| Formula | Case | Method | Remark | Result |
|---|---|---|---|---|
| wurtzite AlN co-doped with In (12.5% of cation sites) and La (12.5% of cation sites) | cell and ions relaxed to zero stress, one Al36In6La6N48 SQS cell, single ferroelectric domain | DFT-r2SCAN | not checked against measurements | elastic constant C11 289 GPa; elastic constant C12 125 GPa; elastic constant C13 104 GPa; elastic constant C33 290 GPa; elastic constant C44 81 GPa |
| Cl-covered Ge(111) | reaction SiH2Cl2(g) + Cl* → H* + SiHCl3(g) (exchange with a surface group; the two bonds swap partners) at a surface Ge atom, 1.25 nm² cell | HSE06-D3(BJ)//r2SCAN+rVV10 with a ωB97M-V cluster correction | not checked against measurements | forward reaction barrier from the adsorbed state 2.14 eV; relative energy of the transition state (zero = separated reactants) 1.85 eV; activation energy of the reverse reaction starting from the adsorbed products 2.53 eV; energetic span of the reaction path, desorption included (largest rise from any state to a later one) 2.14 eV |
| single Rh adatom at an A-type step on Rh(111) with 50% In in the edge row, at every other site | - | transition-state theory on RPBE with PBEsol's prefactor | the same calculation in r2SCAN+rVV10 missed its lab check on barriers; the added element's arrangement is assumed | hopping rate per path along the step edge, at its foot, at 25 °C 44 s⁻¹; hopping rate per path along the step edge, at its foot, at 100 °C 7000 s⁻¹; hopping rate per path along the step edge, at its foot, at 250 °C 2.3e+06 s⁻¹; hopping rate per path along the step edge, at its foot, at 400 °C 5.6e+07 s⁻¹ |
| SiOCH model surface of methylated a-SiO2 (2.8 Si-CH3/nm², 1.4 OH/nm²) | reaction O-H* + GeCl4 → O-GeCl3* + HCl, cell footprint 1.45 nm² | r2SCAN+rVV10 | not checked against measurements; one patch of a glass that a learned potential made; the slab may have a lower form | adsorbed-product state energy with respect to the isolated reactants -0.26 eV; reaction energy to the fully separated products, referenced to the separated reactants 0.03 eV; gaseous product desorption energy 0.29 eV |